Calculations on an In atom (neighbours O at 2.12, 2.12, 2.16, 2.20 and 2.20 Å; nearest metal Zn at 2.98 Å; 5.64 Å from the defect) at an O vacancy holding one H (charge 0; as H on metal; the missing O was bonded to 2 Ga and 1 Zn; nearest metals Zn at 1.7 Å, Ga at 1.7 Å, Ga at 2.7 Å, Ga at 3.6 Å and In at 3.8 Å) in reduced-density amorphous InGaZnO4 (ρ = 4.75 g cm⁻³) with HSE06 on r2SCAN geometries (remark: not checked against measurements; a learned potential made the glass; it may ionize in a larger cell; this method's Ga and In couplings were 30 to 70% too small in two measured radicals; the isotropic part lacks core polarization; this form is never the stable one in HSE06) yield an isotropic ¹¹⁵In hyperfine coupling of 483 MHz, a principal ¹¹⁵In hyperfine value (smallest in size) of 465 MHz, a principal ¹¹⁵In hyperfine value (middle in size) of 466 MHz and a principal ¹¹⁵In hyperfine value (largest in size) of 517 MHz.